First-principles data

Compound, System, Functional, Remark, Forward activation barrier from the adsorbed reactant [eV], Transition-state energy relative to the gas-phase reactant [eV]
Rh(CH2CHCH2)(CO)2* → Rh(CO)2* + CH2CHCH2* on Rh(211) precovered with 11.2 H atoms/nm², in-plane cell area 1.07 nm², r²SCAN+rVV10//rev-vdW-DF2, the same calculation in rev-vdW-DF2 missed its lab check on clean surfaces' barriers; the slab's lower magnetic state isn't used, 0.54, -3.41